Compound & Space group & Functional & Result \\
\hline
TlScGa$_2$Br$_6$ & #146 & r2SCAN+rVV10 & average QTAIM charge of Tl 0.71 e; average QTAIM charge of Sc 1.91 e; average QTAIM charge of Ga 0.69 e; average QTAIM charge of Br -0.67 e \\
Ca2YAg & P4mm & r2SCAN & average QTAIM charge of Ca 0.90 e; average QTAIM charge of Y 0.27 e; average QTAIM charge of Ag -2.06 e \\
RbCr3Te5 & C2/m & r2SCAN+rVV10 & average QTAIM charge of Rb 0.79 e; average QTAIM charge of Cr 1.01 e; average QTAIM charge of Te -0.77 e \\
PuMoB$_4$ & #55 & r2SCAN & average QTAIM charge of Pu 1.51 e; average QTAIM charge of Mo 0.79 e; average QTAIM charge of B -0.57 e \\
CsCdAsS$_3$ & #14 & r2SCAN+rVV10 & average QTAIM charge of Cs 0.84 e; average QTAIM charge of Cd 0.90 e; average QTAIM charge of As 0.78 e; average QTAIM charge of S -0.84 e \\
Hf2Sb & I4/mmm & r2SCAN & average QTAIM charge of Hf 0.65 e; average QTAIM charge of Sb -1.30 e \\
Zn$_2$SiO$_4$ & #62 & r2SCAN & average QTAIM charge of Zn 1.40 e; average QTAIM charge of Si 3.29 e; average QTAIM charge of O -1.52 e \\
Y$_2$MgCo$_9$ & #160 & r2SCAN & average QTAIM charge of Y 1.59 e; average QTAIM charge of Mg 1.54 e; average QTAIM charge of Co -0.52 e \\
KCrF$_3$ & #123 & r2SCAN+U & average QTAIM charge of K 0.90 e; average QTAIM charge of Cr 1.60 e; average QTAIM charge of F -0.83 e \\
SrZnGa$_3$ & #119 & r2SCAN & average QTAIM charge of Sr 1.36 e; average QTAIM charge of Zn -0.13 e; average QTAIM charge of Ga -0.41 e \\
CuAlGeS$_4$ & #82 & r2SCAN & average QTAIM charge of Cu 0.54 e; average QTAIM charge of Al 2.33 e; average QTAIM charge of Ge 1.40 e; average QTAIM charge of S -1.07 e \\
filled skutterudite ThRu$_4$P$_{12}$ & - & r2SCAN & average QTAIM charge of Th 2.05 e; average QTAIM charge of Ru 0.06 e; average QTAIM charge of P -0.19 e \\
CaNi2O4 & C2/m & r2SCAN+U & average QTAIM charge of Ca 1.56 e; average QTAIM charge of Ni 1.44 e; average QTAIM charge of O -1.11 e \\
Zr6PtAl2 & P-62m & r2SCAN & average QTAIM charge of Zr 0.90 e; average QTAIM charge of Pt -2.46 e; average QTAIM charge of Al -1.46 e \\
Sn$_4$SbTe$_7$ & #164 & r2SCAN+rVV10 & average QTAIM charge of Sn 0.70 e; average QTAIM charge of Sb 0.58 e; average QTAIM charge of Te -0.48 e \\
SrSnIrO$_6$ & #163 & r2SCAN & average QTAIM charge of Sr 1.71 e; average QTAIM charge of Sn 2.54 e; average QTAIM charge of Ir 2.29 e; average QTAIM charge of O -1.09 e \\
CaMnOSe & Pnma & r2SCAN & average QTAIM charge of Ca 1.54 e; average QTAIM charge of Mn 1.25 e; average QTAIM charge of O -1.43 e; average QTAIM charge of Se -1.36 e \\
D019 Ti3Ga & P63/mmc & r2SCAN & average QTAIM charge of Ti 0.56 e; average QTAIM charge of Ga -1.69 e \\
Ca5Sb3 & P63/mcm & r2SCAN+rVV10 & average QTAIM charge of Ca 1.33 e; average QTAIM charge of Sb -2.14 e \\
Gd$_2$HfN$_3$ & #164 & r2SCAN & average QTAIM charge of Gd 1.72 e; average QTAIM charge of Hf 2.25 e; average QTAIM charge of N -1.89 e \\
MgTi$_2$O$_5$ & #4 & r2SCAN & average QTAIM charge of Mg 1.77 e; average QTAIM charge of Ti 2.34 e; average QTAIM charge of O -1.29 e \\
DyTa7O19 & P-6c2 & r2SCAN & average QTAIM charge of Dy 2.30 e; average QTAIM charge of Ta 3.08 e; average QTAIM charge of O -1.25 e \\
ScIrPtIn & #119 & r2SCAN & average QTAIM charge of Sc 1.65 e; average QTAIM charge of Ir -1.18 e; average QTAIM charge of Pt -1.14 e; average QTAIM charge of In 0.67 e \\
Mo$_2$Rh$_2$Pt & #15 & r2SCAN & average QTAIM charge of Mo 0.83 e; average QTAIM charge of Rh -0.42 e; average QTAIM charge of Pt -0.80 e \\
Ba$_2$InTeSe$_5$ & #36 & r2SCAN+rVV10 & average QTAIM charge of Ba 1.47 e; average QTAIM charge of In 1.09 e; average QTAIM charge of Te 0.63 e; average QTAIM charge of Se -0.93 e \\
TlNdP$_2$S$_7$ & #14 & r2SCAN+rVV10 & average QTAIM charge of Tl 0.70 e; average QTAIM charge of Nd 1.98 e; average QTAIM charge of P 1.63 e; average QTAIM charge of S -0.85 e \\
Li$_4$SrN$_2$ & #141 & r2SCAN & average QTAIM charge of Li 0.84 e; average QTAIM charge of Sr 1.36 e; average QTAIM charge of N -2.37 e \\
Sr2NiN2 & I4/mmm & r2SCAN & average QTAIM charge of Sr 1.47 e; average QTAIM charge of Ni 0.27 e; average QTAIM charge of N -1.60 e \\
C$_7$H$_{12}$ClO$_6$P & #2 & r2SCAN+rVV10 & average QTAIM charge of C 0.33 e; average QTAIM charge of H 0.19 e; average QTAIM charge of P 3.20 e; average QTAIM charge of O -1.24 e; average QTAIM charge of Cl -0.27 e \\
FeIr$_5$ & #8 & r2SCAN & average QTAIM charge of Fe 0.83 e; average QTAIM charge of Ir -0.17 e \\
LaPdZnSi$_2$ & #119 & r2SCAN & average QTAIM charge of La 1.51 e; average QTAIM charge of Pd -0.83 e; average QTAIM charge of Zn 0.14 e; average QTAIM charge of Si -0.41 e \\
Ag$_2$Hf$_3$OF$_{12}$ & #166 & r2SCAN & average QTAIM charge of Ag 0.85 e; average QTAIM charge of Hf 2.90 e; average QTAIM charge of O -1.31 e; average QTAIM charge of F -0.76 e \\